Relaxed structures from a DFT study of CCCHCC adsorbed on Al/Co-terminated CoAl(110) precovered with 14.3 Al per nm²

They can include metastable forms and reference structures, such as a clean host or a free molecule. Learned potentials proposed many of the starting structures, and made any amorphous part.

A slab (Al45C5Co32H), relaxed in rev-vdW-DF2 with the first 32 atoms held:
83
Lattice="9.8332 0 0 -3.2777 9.2708 0 0 0 25" pbc="T T F"
Al 0 0 6
Co 2.458 0 6
Al 4.917 0 6
Co 7.375 0 6
Co -0.819 2.318 6
Al 1.639 2.318 6
Co 4.097 2.318 6
Al 6.555 2.318 6
Al -1.639 4.635 6
Co 0.819 4.635 6
Al 3.278 4.635 6
Co 5.736 4.635 6
Co -2.458 6.953 6
Al 0 6.953 6
Co 2.458 6.953 6
Al 4.917 6.953 6
Co 0.819 1.159 8.007
Al 3.278 1.159 8.007
Co 5.736 1.159 8.007
Al 8.194 1.159 8.007
Al 0 3.477 8.007
Co 2.458 3.477 8.007
Al 4.917 3.477 8.007
Co 7.375 3.477 8.007
Co -0.819 5.794 8.007
Al 1.639 5.794 8.007
Co 4.097 5.794 8.007
Al 6.555 5.794 8.007
Al -1.639 8.112 8.007
Co 0.819 8.112 8.007
Al 3.278 8.112 8.007
Co 5.736 8.112 8.007
Al 4.921 0.002 9.988
Al 9.827 0 10.019
Al 1.626 2.317 10.001
Co 4.096 2.316 10
Al 6.562 2.319 10.035
Co 9.003 2.321 10.024
Co 0.807 4.638 10.001
Al 3.295 4.643 10.014
Co 5.744 4.631 10.032
Al 8.186 4.632 10.042
Al -0.007 6.95 9.993
Al 4.926 6.945 10.045
Co -2.454 6.958 10.02
Co 2.472 6.955 9.989
Co -0.825 9.268 9.984
Co 4.105 9.264 10.021
Al 3.253 1.143 11.993
Co 5.73 1.116 12.015
Co 0.79 1.169 12.011
Al 4.883 3.428 12.037
Co 2.435 3.484 11.976
Al 1.671 5.806 11.951
Al 6.581 5.833 12.048
Al -1.607 8.141 12.04
Co 0.822 8.11 11.957
Al 3.279 8.075 12.027
Al 8.182 1.147 12.084
Al -0.008 3.501 12.059
Co 7.346 3.476 12.139
Co 4.156 5.745 12.12
Co -0.804 5.824 12.067
Co 5.762 8.135 12.09
Al 1.714 2.295 13.948
Al 0.222 6.861 13.973
Al 1.585 9.258 13.952
Al 6.456 2.142 14.102
Al 2.892 4.718 14.058
Al -1.583 4.774 14.111
Al 4.816 7.216 14.12
Al -3.098 9.224 14.127
Al 5.608 4.702 14.477
Al 8.985 2.36 14.767
Al 3.986 2.608 15.373
C 0.752 8.113 15.433
Al 2.503 0.236 15.531
Al 2.672 6.807 15.598
C 1.437 7.867 16.683
C 3.483 1.58 16.975
C 3.919 0.571 17.595
C 1.297 8.634 17.827
H 1.788 8.404 18.772

A slab (Al45C5Co32H), relaxed in rev-vdW-DF2 with the first 32 atoms held:
83
Lattice="9.8332 0 0 -3.2777 9.2708 0 0 0 25" pbc="T T F"
Al 0 0 6
Co 2.458 0 6
Al 4.917 0 6
Co 7.375 0 6
Co -0.819 2.318 6
Al 1.639 2.318 6
Co 4.097 2.318 6
Al 6.555 2.318 6
Al -1.639 4.635 6
Co 0.819 4.635 6
Al 3.278 4.635 6
Co 5.736 4.635 6
Co -2.458 6.953 6
Al 0 6.953 6
Co 2.458 6.953 6
Al 4.917 6.953 6
Co 0.819 1.159 8.007
Al 3.278 1.159 8.007
Co 5.736 1.159 8.007
Al 8.194 1.159 8.007
Al 0 3.477 8.007
Co 2.458 3.477 8.007
Al 4.917 3.477 8.007
Co 7.375 3.477 8.007
Co -0.819 5.794 8.007
Al 1.639 5.794 8.007
Co 4.097 5.794 8.007
Al 6.555 5.794 8.007
Al -1.639 8.112 8.007
Co 0.819 8.112 8.007
Al 3.278 8.112 8.007
Co 5.736 8.112 8.007
Al -0.003 0.009 10.03
Al 4.919 0 9.996
Al 1.623 2.316 10.013
Co 4.1 2.321 9.99
Al 6.557 2.319 10.041
Co 9.005 2.324 10.027
Co 0.813 4.627 10
Al 3.295 4.632 10.016
Co 5.739 4.63 10.03
Al 8.188 4.634 10.034
Al 4.922 6.943 10.029
Co -2.448 6.969 10.018
Al -0.004 6.953 9.993
Co 2.476 6.956 9.98
Co -0.833 9.257 9.992
Co 4.095 9.268 10.025
Al 3.236 1.161 11.913
Al 1.692 5.795 11.899
Al 4.883 3.416 12.048
Co 2.442 3.478 12.039
Co -0.779 5.818 12.04
Al 6.604 5.85 12.012
Co 0.809 8.11 11.982
Al 3.247 8.085 12.037
Co 5.71 8.129 12.04
Co 5.706 1.118 12.063
Co 0.795 1.19 12.078
Al 8.174 1.164 12.051
Al 0.002 3.498 12.056
Co 7.349 3.493 12.135
Co 4.164 5.735 12.122
Al -1.63 8.139 12.116
Al 0.357 6.709 13.949
Al 4.62 0.138 13.97
Al 6.544 2.134 14.107
Al 1.892 2.282 14.073
Al -1.501 4.769 14.098
Al 2.936 4.838 14.079
Al 4.805 7.124 14.071
Al 6.452 9.189 14.064
Al 5.76 4.71 14.379
Al -0.735 2.368 14.765
Al -1.139 8.835 15.147
C 3.199 1.265 15.266
C 0.675 7.93 15.43
Al 4.186 3.091 15.654
Al 2.672 7.028 15.676
C 3.944 1.359 16.493
C 1.458 8.355 16.514
C 4.65 0.346 17.153
H 5.308 0.589 17.988

A slab (Al45C5Co32H), relaxed in rev-vdW-DF2 with the first 32 atoms held:
83
Lattice="9.8332 0 0 -3.2777 9.2708 0 0 0 25" pbc="T T F"
Al 0 0 6
Co 2.458 0 6
Al 4.917 0 6
Co 7.375 0 6
Co -0.819 2.318 6
Al 1.639 2.318 6
Co 4.097 2.318 6
Al 6.555 2.318 6
Al -1.639 4.635 6
Co 0.819 4.635 6
Al 3.278 4.635 6
Co 5.736 4.635 6
Co -2.458 6.953 6
Al 0 6.953 6
Co 2.458 6.953 6
Al 4.917 6.953 6
Co 0.819 1.159 8.007
Al 3.278 1.159 8.007
Co 5.736 1.159 8.007
Al 8.194 1.159 8.007
Al 0 3.477 8.007
Co 2.458 3.477 8.007
Al 4.917 3.477 8.007
Co 7.375 3.477 8.007
Co -0.819 5.794 8.007
Al 1.639 5.794 8.007
Co 4.097 5.794 8.007
Al 6.555 5.794 8.007
Al -1.639 8.112 8.007
Co 0.819 8.112 8.007
Al 3.278 8.112 8.007
Co 5.736 8.112 8.007
Co 7.372 0.002 10.034
Al 1.634 2.318 10.006
Co 4.099 2.316 10.006
Al 6.557 2.323 10.007
Co 9.005 2.313 10.011
Al -1.638 4.638 10.009
Co 0.821 4.634 9.996
Al 3.276 4.64 10.006
Co 5.741 4.642 10.009
Co -2.457 6.952 10.026
Al -0.002 6.951 10.009
Co 2.459 6.963 10.011
Al 4.922 6.959 10.024
Co -0.824 9.264 10.009
Al 1.634 9.268 10.007
Al 6.552 9.263 10.024
Co 0.812 1.16 12.013
Al 3.243 1.173 12.001
Co 5.714 1.175 12.035
Al 0.012 3.478 12.011
Co 2.447 3.485 12.047
Al 4.892 3.505 12.001
Co 7.389 3.485 12.031
Co -0.814 5.79 12.033
Al 1.641 5.783 12.011
Co 4.094 5.801 12.012
Co 0.816 8.096 12.031
Al 8.198 1.161 12.058
Al 6.557 5.792 12.071
Al -1.636 8.111 12.071
Al 3.276 8.108 12.058
Co 5.737 8.111 12.11
Al 4.833 0.058 13.898
Al 6.473 2.377 13.898
Al 1.599 2.336 14.049
Al -1.506 4.644 14.028
Al 3.248 4.667 14.049
Al 0.036 6.825 14.028
Al 0.005 0.031 14.088
Al 4.889 6.938 14.088
Al 8.875 2.337 15.286
Al 5.933 4.771 15.271
Al 2.394 7.077 15.286
Al -0.882 9.04 15.271
Al 3.969 2.408 15.631
C 4.145 0.428 15.837
C 5.894 2.902 15.837
C 6.925 1.895 15.938
C 2.161 9.063 15.938
C 6.682 0.49 16.003
H 4.3 9.127 15.979

A slab (Al45C5Co32H), relaxed in rev-vdW-DF2 with the first 32 atoms held:
83
Lattice="9.8332 0 0 -3.2777 9.2708 0 0 0 25" pbc="T T F"
Al 0 0 6
Co 2.458 0 6
Al 4.917 0 6
Co 7.375 0 6
Co -0.819 2.318 6
Al 1.639 2.318 6
Co 4.097 2.318 6
Al 6.555 2.318 6
Al -1.639 4.635 6
Co 0.819 4.635 6
Al 3.278 4.635 6
Co 5.736 4.635 6
Co -2.458 6.953 6
Al 0 6.953 6
Co 2.458 6.953 6
Al 4.917 6.953 6
Co 0.819 1.159 8.007
Al 3.278 1.159 8.007
Co 5.736 1.159 8.007
Al 8.194 1.159 8.007
Al 0 3.477 8.007
Co 2.458 3.477 8.007
Al 4.917 3.477 8.007
Co 7.375 3.477 8.007
Co -0.819 5.794 8.007
Al 1.639 5.794 8.007
Co 4.097 5.794 8.007
Al 6.555 5.794 8.007
Al -1.639 8.112 8.007
Co 0.819 8.112 8.007
Al 3.278 8.112 8.007
Co 5.736 8.112 8.007
Al 0.006 0.001 10.04
Co 2.451 0.003 10.01
Al 4.917 0.01 9.992
Co 7.391 0.003 10.002
Co -0.814 2.313 10.022
Al 1.635 2.311 10.044
Co 4.097 2.317 10.009
Al 6.561 2.322 10.023
Co 0.81 4.623 10.004
Al 3.285 4.631 10.024
Co 5.737 4.64 10.02
Al 8.185 4.631 10.023
Al 4.923 6.948 10.029
Al -0.011 6.955 9.996
Co 2.461 6.952 9.964
Co 7.371 6.958 10.016
Al 1.664 5.808 11.912
Al 3.27 8.077 11.917
Co 5.743 1.146 12.037
Al 3.277 1.162 12.021
Al 8.187 1.162 12.035
Al -0.016 3.492 12.036
Al 4.912 3.474 12.007
Co -0.831 5.803 12.037
Al 6.557 5.836 12.044
Al -1.646 8.105 12.044
Co 0.808 8.137 11.97
Co 0.811 1.128 12.145
Co 2.459 3.474 12.078
Co 7.364 3.483 12.089
Co 4.133 5.772 12.102
Co 5.72 8.134 12.103
Al 0.239 6.742 13.911
Al 2.012 9.1 13.993
Al 6.573 2.231 14.068
Al 1.487 2.505 14.07
Al -1.635 4.748 14.095
Al 2.838 4.894 14.107
Al 4.571 7.216 14.103
Al 6.414 9.23 14.166
Al 5.548 4.774 14.506
Al 2.616 0.109 14.56
Al 4.008 2.508 14.576
Al 8.946 2.425 15.034
C 0.77 8.15 15.229
C -2.255 8.651 15.691
Al 2.405 6.931 15.761
C 0.746 7.696 16.595
C -1.528 8.248 16.639
C -0.415 7.74 17.345
H -0.503 7.342 18.355

A slab (Al45C5Co32H), relaxed in rev-vdW-DF2 with the first 32 atoms held:
83
Lattice="9.8332 0 0 -3.2777 9.2708 0 0 0 25" pbc="T T F"
Al 0 0 6
Co 2.458 0 6
Al 4.917 0 6
Co 7.375 0 6
Co -0.819 2.318 6
Al 1.639 2.318 6
Co 4.097 2.318 6
Al 6.555 2.318 6
Al -1.639 4.635 6
Co 0.819 4.635 6
Al 3.278 4.635 6
Co 5.736 4.635 6
Co -2.458 6.953 6
Al 0 6.953 6
Co 2.458 6.953 6
Al 4.917 6.953 6
Co 0.819 1.159 8.007
Al 3.278 1.159 8.007
Co 5.736 1.159 8.007
Al 8.194 1.159 8.007
Al 0 3.477 8.007
Co 2.458 3.477 8.007
Al 4.917 3.477 8.007
Co 7.375 3.477 8.007
Co -0.819 5.794 8.007
Al 1.639 5.794 8.007
Co 4.097 5.794 8.007
Al 6.555 5.794 8.007
Al -1.639 8.112 8.007
Co 0.819 8.112 8.007
Al 3.278 8.112 8.007
Co 5.736 8.112 8.007
Al 0.005 0.002 10.041
Co 7.383 0.001 10.01
Co -0.813 2.304 10.003
Al 1.649 2.308 10.038
Co 4.109 2.326 9.985
Al 6.563 2.317 10.005
Co 0.823 4.638 10.015
Al 3.279 4.636 10.026
Co 5.739 4.64 9.997
Al 8.193 4.634 10.01
Co 7.368 6.946 9.999
Al -0.004 6.959 10.032
Co 2.444 6.954 10.004
Al 4.91 6.952 10.021
Co -0.823 9.268 10.014
Al 1.638 9.265 10.021
Al 3.335 1.21 11.936
Al 0.032 3.423 11.931
Co 5.785 1.16 12.024
Al 8.237 1.163 12.03
Al 4.936 3.48 11.995
Co 7.356 3.49 12.033
Al 1.621 5.824 12.01
Co 4.114 5.784 12.049
Al 6.567 5.813 12.031
Al -1.692 8.058 11.98
Al 3.233 8.111 11.989
Co 2.494 3.495 12.113
Co -0.819 5.759 12.075
Co 5.691 8.107 12.071
Co 0.902 1.074 12.229
Co 0.738 8.146 12.163
Al -1.343 4.357 13.955
Al 5.126 0.051 14.074
Al 6.691 2.223 14.054
Al 3.024 4.833 14.092
Al -0.181 6.885 14.086
Al 4.624 7.13 14.058
Al 2.433 0.279 14.249
Al 1.295 2.695 14.153
Al 6.339 9.161 14.197
Al 5.643 4.717 14.467
Al 3.995 2.455 14.554
Al 2.189 7.043 15.162
C -1.768 8.045 15.173
C 7.65 3.303 15.644
Al 9.109 2.038 15.698
C 7.264 4.657 15.677
C -1.936 6.992 15.898
C 7.764 5.764 16.471
H -1.687 5.592 17.485
